Computed values

crystal  symmetry  method  result
BaCo4S4  I4/m, No. 87  r2SCAN  calculated electronic band gap 0.0 eV
CaThPd6  Fm-3m  r2SCAN  volumetric mass density 10.72 g cm⁻³; cohesive energy per atom 4.88 eV per atom; DOS at the Fermi level 0.25 per eV per atom
thortveitite-type cobalt pyroarsenate  -  r2SCAN+U  volumetric mass density 4.80 g cm⁻³
AsCl3 (arsenic trichloride)  Pnma, No. 62  r2SCAN+D4  wavenumber of the strongest IR band 340 cm^-1; band strength A of the most intense infrared absorption 209 km/mol per formula unit; volume-normalized sum of all IR mode intensities 4.61 km/mol per Å³; ω_max(Γ) without LO-TO splitting 404 cm^-1
Sr2Ca3Al3  I4cm, No. 108  r2SCAN  ΔEf -0.2 eV per atom
Cr2O3F3  R3, No. 146  r2SCAN+U  volumetric mass density 3.91 g cm⁻³; formation energy with respect to competing phases 103 meV atom⁻¹
Li3Ga4  P-4m2  r2SCAN  average volume per atom 16 Å3/atom
VIBr2  P-1, No. 2  r2SCAN+U+rVV10  volumetric mass density 4.49 g cm⁻³